| Crystal | Symmetry | Case | Theory | Result |
|---|---|---|---|---|
| Zn$_5$MgO$_6$ | P3m1, no. 156 | ε$_{biax}$ = -1% in the (0001) plane | PET-OMat-S+D3(BJ) (machine-learned potential) | energy relative to the unstrained cell 1.640 meV/atom; mean in-plane stress, positive in tension -2.189 GPa |
| Cd$_3$BN$_3$ | P4/mmm, no. 123 | - | DFT-r2SCAN | density of states within about 0.2 eV of the Fermi level 0.077 states/eV per atom |